Calculations on ZrTiVMn3 [P-3m1] with DFT (r2SCAN) yield a B0 of 73 GPa.

With DFT (r2SCAN), we obtain for Pd₅TlGe [P4/mmm] a B0 of 152 GPa.

With DFT (r2SCAN), we obtain for dibarium titanate [I4/mmm] a B0 of 114 GPa.

Calculations on YAlSiTe [P3m1] with r2SCAN+rVV10 yield a B0 of 67 GPa.

Calculations on K2BC3N3 [Fdd2] with DFT (r2SCAN) yield a B0 of 24 GPa.

With r2SCAN+rVV10, we obtain for FeIn₂O₄(OH) [P3m1] a B0 of 155 GPa.

Calculations on Mg2Fe2SnRu2O12 [C2/m] with DFT (r2SCAN) yield a B0 of 132 GPa.

Calculations on BaDyFe₄O₇ [P1] with r2SCAN+U+rVV10 yield a B0 of 115 GPa.